Formula & Space group & Functional & Result \\
\hline
Mn$_{13}$Pd$_{7}$Cu & Imm2, No. 44 & r²SCAN & mass per unit volume 8.24 g/cc; energy relative to competing phases 46 meV atom⁻¹; cohesive energy E$_{c}$ 3.89 eV atom⁻¹; D(E$_{F}$) 0.57 per eV per atom \\
LaGa$_{2}$P$_{3}$ & I$\bar{4}$m2, No. 119 & r2SCAN+rVV10 & mass per unit volume 4.16 g/cc; energy relative to competing phases 380 meV atom⁻¹; cohesive energy E$_{c}$ 4.06 eV atom⁻¹ \\